Computed values

1. C2H6O6 [P21/c]: MS1 (remark: doubtful) hole mass (harmonic mean over directions) 1.751 m_e
2. ordered In0.75Ga0.25P [Amm2], (001) in-plane biaxial strain of +0.75%: PBEsol hole mass (harmonic mean over directions) 0.141 m_e, energy relative to the unstrained cell 0.783 meV/atom, mean in-plane stress, positive in tension 0.717 GPa